Calculated properties

DFT-r2SCAN predicts that F1 Ni1 Sb1 (Pmmn) has a log moment slope with log volume of 7.59 and a hydrostatic bulk modulus of 101 GPa.
DFT-r2SCAN gives ZrCoNiAl (F-43m) a log moment slope with log volume of 0.69 and a hydrostatic bulk modulus of 157 GPa.